[MS-PBEl] D022 vanadium trialuminide, Sc substitutional on Al (site 1 of 2), 1 in 27 (remark: doubtful: it includes the strain energy of another functional's geometry): energy of substitution = 0.5 eV
[DFT (LDA)] W3SnS4Se4 (space group Pm, no. 6), As substitutional on S (site 1 of 4), 1 in 8 (remark: doubtful: it includes the strain energy of another functional's geometry): energy of substitution = 1.9 eV
[DFT-PBEsol] Mn3SnC (space group Pm-3m, no. 221), Ge substitutional on C, 1 in 8: energy of substitution = 4.8 eV
[DFT-PBEsol] ScAg3Zn2 (space group P63/mmc), Zr substituting for Sc, 1 in 6: energy of substitution = 0.6 eV
[rMS-RPBEl] WAlC2 (space group P3m1, no. 156), Si substitutional on C (next to 1 Al and 3 W), 1 in 18 (remark: doubtful: it includes the strain energy of another functional's geometry): energy of substitution = 1.1 eV
[DFT-PBEsol] wurtzite-stannite MgCu2SiS4, Ag substitutional on Cu, 1 in 8: energy of substitution = 0.4 eV
[DFT (r2SCAN)] ScAl2CNO (space group R-3m, no. 166), Lu substitutional on Sc (next to 6 C), 1 in 6: energy of substitution = 0.5 eV
[SevenNet-0 (machine-learned potential)] MgScNi (space group P31m, no. 157), Co substitutional on Ni (9-fold site), 1 in 9 (remark: doubtful: it relaxed to a cell whose proportions differ from the given one's by over 8%): energy of substitution = 0.4 eV
[hybrid DFT (HSE06)] Sc3Cu4Si4 (space group C2/m, no. 12), Ge substitutional on Si (3-fold site), 1 in 12: energy of substitution = 0.0 eV
[DFT (r2SCAN)] Mo2Ir3Rh3 (space group P-6m2, no. 187), Pt substitutional on Ir, 1 in 9: energy of substitution = 0.2 eV
[DFT (r2SCAN)] Ti2ZnN MAX phase, Hf substitutional on Ti, 1 in 16 (remark: doubtful): energy of substitution = 0.3 eV
[hybrid DFT (HSE06)] Pt9Pd2Au (space group P4/mmm, no. 123), Zn substitutional on Pt (site 3 of 4), 1 in 36: energy of substitution = -1.7 eV
[r²SCAN+D3(BJ)] Ba2SrSeO6 (space group Fm-3m, no. 225), Br substitutional on O, 1 in 24 (remark: doubtful: it includes the strain energy of another functional's geometry): energy of substitution = 4.1 eV
[DFT-PBEsol] Y2NiZn (space group Fm-3m), Cu substituting for Ni, 1 in 8: energy of substitution = 0.2 eV
[WC] In2Ga2Al3As7 (space group Cm, no. 8), P substitutional on As (site 3 of 4), 1 in 14 (remark: doubtful: it includes the strain energy of another functional's geometry): energy of substitution = -0.2 eV
[DFT-PBEsol] RhAl3 (space group P42/mnm, no. 136), Ge substitutional on Al (2-fold site), 1 in 24 (remark: doubtful): energy of substitution = 0.8 eV
[BEEF-vdW] Ca3TlN (space group Pm-3m), Pb substituting for Ca, 1 in 24 (remark: doubtful): energy of substitution = 1.1 eV
[DFT (r2SCAN)] hexagonal Sb2Te, S substitutional on Te (3-fold site), 1 in 12 (remark: doubtful: it includes the strain energy of another functional's geometry): energy of substitution = 0.0 eV
[r²SCAN+D3(BJ)-ATM] AgNCO (space group P21/m), Sb substituting for Ag, 1 in 8 (remark: doubtful: it includes the strain energy of another functional's geometry): energy of substitution = 1.4 eV
[DFT (r2SCAN)] CaBiO2I (space group I4mm, no. 107), In substitutional on Ca, 1 in 5: energy of substitution = 4.5 eV
[hybrid DFT (HSE06)] BaCuAs (space group P213, no. 198), La substitutional on Ba, 1 in 16: energy of substitution = 0.4 eV
[optB88-vdW] Hf3TiS2Se6 (space group P3m1, no. 156), As substitutional on Se (site 4 of 6), 1 in 18 (remark: doubtful: it includes the strain energy of another functional's geometry): energy of substitution = 2.1 eV
[DFT (r2SCAN)] ZnN6 (space group C2), Bi substituting for Zn, 1 in 6: energy of substitution = 2.6 eV
[DFT-PBEsol] Ba2Pd4InSn3 (space group C222, no. 21), Au substitutional on Pd (site 2 of 3), 1 in 12: energy of substitution = 0.3 eV